Simulation summary

Compound; Symmetry; Case; Functional; Result; expt.
L10 FePt; P4/mmm; -1.6% biaxial strain in the (001) plane; MEAM (force field); lowest ω_opt(Γ) (< 0 if imaginary) 166.9 1/cm; -
anatase TiO2; I4_1/amd; +1.5% biaxial strain in the (001) plane; PBE; "lowest ω_opt(Γ) (< 0 if imaginary) 64.87 1/cm; direction-averaged optical dielectric constant 6.710; mean long-wavelength refractive index 2.590; birefringence Δn (ne − no) -0.087"; unstrained TiO2 (anatase, I41/amd): electronic permittivity = 6.25 (at 600 nm), refractive index = 2.52 (powder, pigment), size of the birefringence = 0.073 (at 589 nm)